compound  space group  functional  ρλ product along the least favorable axis [×10⁻¹⁶ Ω m²]  spin polarization of the current [%]
Fe4HfB  No. 191  r²SCAN  15.2  36